At the r2SCAN+rVV10 level, a neutral missing Cs atom (V<sub>Cs</sub>) (11-fold site) in Cs<sub>2</sub>Sb (Pnma, No. 62) (48-atom supercell) shows a total magnetization of the cell of 0.992 μ_B.

At the HSE level, a (11-20)-oriented surface of NbTa<sub>2</sub>CN<sub>2</sub> (P3m1, No. 156) (5.9 Å thick film) shows a calculated energy band gap of 0.00 eV.

At the r²SCAN level, a neutral Rh vacancy in Mo2IrRh (Pmm2) (32-atom cell, from the pure elements) shows an E<sub>form</sub> of 3.24 eV.

At the r²SCAN level, a (001)-oriented surface of NiCoFe (Pnma, No. 62) (11.2 Å thick film) (remark: doubtful: the cells may differ in a second way, such as a distortion that only some of them made, so their differences needn't come from the stated change) shows a spin polarization ratio near the Fermi energy of -48.81 % and a maximum spin magnetic moment on a single atom of 3.230 μ_B.

According to GGA-PBEsol, the (010) surface of Sn2GeSi (Pm) (10.6 Å film, hydrogen-capped) has a conduction band minimum below the vacuum level of 3.64 eV.

According to N12, a (010)-oriented surface of CdGePAs (Cc, No. 9) (12.4 Å thick film) has a conduction band minimum below the vacuum level of 4.04 eV.

At the GGA-PBEsol level, ZnCu<sub>6</sub>Ni (P4/mmm, No. 123) shows a mean atomic volume of 11.4 Å^3/atom.

According to HISS, ordered Cd<sub>0.4</sub>Hg<sub>0.2</sub>Zn<sub>0.4</sub>Se (R3m, No. 160) has a calculated energy band gap of 1.42 eV.

At the r²SCAN level, a neutral missing Ti atom (V<sub>Ti</sub>) in TiWTa<sub>2</sub>C<sub>4</sub> (Cmmm, No. 65) (32-atom supercell) shows an average DOS within approximately ±0.4 eV of the Fermi level of 0.316 states/eV per atom.

According to r²SCAN, a neutral Si vacancy (site 3 of 7) in SnSi13 (I-4m2) (28-atom cell) has a calculated electronic gap between occupied and empty levels of 0.000 eV.

At the HSE level, the (100) surface of CaCuSn (P4/nmm) (11.1 Å film) shows a calculated energy band gap of 0.00 eV.

At the r²SCAN level, MnBi2FeO6 (R-3) shows an average DOS within approximately ±0.4 eV of the Fermi level of 0.198 states/eV per atom, a spin polarization ratio near the Fermi energy of -33.89 % and a maximum spin magnetic moment on a single atom of 3.602 μ_B.

At the r²SCAN level, a (110)-oriented surface of Sn<sub>2</sub>InPd<sub>3</sub> (Cmcm, No. 63) (12.2 Å thick film) shows a specific surface energy of 1.06 J/m2.

According to r²SCAN, MgCu2SnSe4 (P-42m) (remark: doubtful: the average over energy may be far from the value at the Fermi level itself, and can even change the other way) has an average DOS within approximately ±0.4 eV of the Fermi level of 0.227 states/eV per atom.

At the HSE level, a neutral missing Cs atom (V<sub>Cs</sub>) in TiNaCs<sub>2</sub>F<sub>6</sub> (Fm-3m, No. 225) (30-atom supercell) (remark: doubtful: the run may have ended in a false, metastable or unconverged electronic or spin state) shows an average DOS within approximately ±0.4 eV of the Fermi level of 0.141 states/eV per atom, a spin polarization ratio near the Fermi energy of 100 % and a maximum spin magnetic moment on a single atom of 0.737 μ_B.

At the GGA-PBEsol level, La substituting for Er in Cs2NaErCl6 (Fm-3m) (1 in 4) (remark: doubtful: the cells may be in different spin or electronic states, so their differences needn't come from the stated change) shows an average DOS within approximately ±0.4 eV of the Fermi level of 0.310 states/eV per atom.

At the DFT-LDA level, AlCoTaLi (F-43m, No. 216) shows a Δn (n<sub>e</sub> − n<sub>o</sub>) of 0.000.

According to PET-OMAD-S (machine-learned potential), the (001) surface of Ti5VRh6 (Immm) (18.1 Å film) has a specific surface energy of 2.21 J/m2.

At the HSE06+D3(BJ) level, a neutral I-on-Bi antisite (I<sub>Bi</sub>) in BiYO<sub>2</sub>I<sub>2</sub> (P4mm, No. 99) (24-atom supercell) shows a calculated largest E<sub>g</sub> near the Fermi energy of 1.823 eV and a calculated electronic gap between occupied and empty levels of 1.434 eV.

According to HSE, a (100)-oriented surface of AgMgBaGe<sub>2</sub> (I-4m2, No. 119) (9.0 Å thick film) has a calculated energy band gap of 0.00 eV.

According to PBEsol+DMFT, the (010) surface of Ca2Mn2P2N (C2/m) (7.4 Å film) has a maximum dynamically screened moment of a d shell in the paramagnetic state of 2.465 μ_B and a largest instantaneous d-electron local moment of 2.910 μ_B.

According to WC, C14 Laves phase Tc<sub>2</sub>Sc (P6<sub>3</sub>/mmc, No. 194) (remark: doubtful: it includes the strain energy of another functional's geometry) has an E<sub>form</sub> of -0.29 eV atom⁻¹.

At the GGA-PBEsol level, the (11-20) surface of BaLaAu2Sn2 (P-3m1) (9.6 Å film) shows a specific surface energy of 0.91 J/m2.

According to GFN1-xTB (tight binding), substitutional Ag on the Ti site (Ag<sub>Ti</sub>) (3-fold site) in titanium monoxide (P-62m, No. 189) (1 out of 18) has an average DOS within approximately ±0.4 eV of the Fermi level of 1.410 states/eV per atom.

According to HSE, a neutral missing Pd atom (V<sub>Pd</sub>) (site 3 of 3) in AlPd<sub>5</sub>Pt<sub>2</sub> (Pbam, No. 55) (32-atom supercell, referenced to the pure elements) (remark: doubtful: it includes the strain energy of another functional's geometry) has an E<sub>form</sub> of 1.42 eV.

At the r²SCAN level, Ni<sub>4</sub>ZrTi<sub>2</sub>Si<sub>4</sub> (Immm, No. 71) shows a ρ of 6.119 g/cc, a mean NN distance of 2.393 Å, a lattice parameter a of 3.718 Å, a lattice constant b of 6.372 Å, a lattice constant c of 12.24 Å and an average distance from Ti to its 12 nearest neighbors of 2.712 Å.

At the GGA-PBEsol level, SbGaO<sub>2</sub>S (P4mm, No. 99) shows a G<sub>VRH</sub> of 22.49 GPa, an E<sub>VRH</sub> of 63.04 GPa, an elastic stiffness constant C<sub>11</sub> of 185.6 GPa, an elastic stiffness constant C<sub>12</sub> of 126.2 GPa, an elastic stiffness constant C<sub>13</sub> of 59.39 GPa and an elastic stiffness constant C<sub>33</sub> of 137.2 GPa.

At the PET-OMat-S (machine-learned potential) level, substitutional Al on the Ge site (Al<sub>Ge</sub>) (site 6 of 7) in ordered Sn<sub>0.5</sub>Ge<sub>0.4375</sub>Si<sub>0.0625</sub> (P1, No. 1) (1 out of 14) shows a substitution energy E<sub>sub</sub> of -0.06 eV.

According to mBJ, substitutional K on the Sr site (K<sub>Sr</sub>) in strontium lutetium oxide (Fddd, No. 70) (1 out of 4) has a total magnetization of the cell of 1 μ_B and a maximum spin magnetic moment on a single atom of 0.184 μ_B.

According to rev-vdW-DF2, a (0001)-oriented surface of rhodium (R-3m, No. 166) (6.5 Å thick film) has a work function Φ of 5.42 eV. Measurements on Rh (phase not stated) find a work function of 4.8 eV (value at 0 K, vacuum thermionic emission).

At the r²SCAN level, a neutral missing O atom (V<sub>O</sub>) (site 2 of 3) in ordered Hf<sub>0.25</sub>Ti<sub>0.75</sub>O<sub>2</sub> (Immm, No. 71) (36-atom supercell) shows a total magnetization of the cell of 2 μ_B and a maximum spin magnetic moment on a single atom of 0.234 μ_B.

According to r2SCANh, a neutral Pd interstitial in Li2PdTeO6 (R3) (40-atom cell) has a calculated largest E<sub>g</sub> near the Fermi energy of 1.587 eV and a calculated electronic gap between occupied and empty levels of 0.864 eV.